- 4H-SiC, substitutional magnesium impurity at the silicon site, 4H polytype, quasicubic silicon site, -2 charge state: HSE06 (partly with r²SCAN force constants) + T-matrix (remark: not checked against measurements; the defect's scattering is probably a little low; a charged defect's resonance can depend on the cell's size) lowest resonant phonon-scattering frequency (sharp or broad, from the scattering phase shifts) 8.0 THz